EAM (force field) predicts that the (001) surface of Pd8Au3 in C2/m (9.7 Å film) has a surface energy σ of 1.63 J/m².
optPBE-vdW gives the (110) surface of Zr3PtN in Cmcm (12.8 Å film) (remark: doubtful: it includes the strain energy of another functional's geometry) a surface energy σ of 2.06 J/m².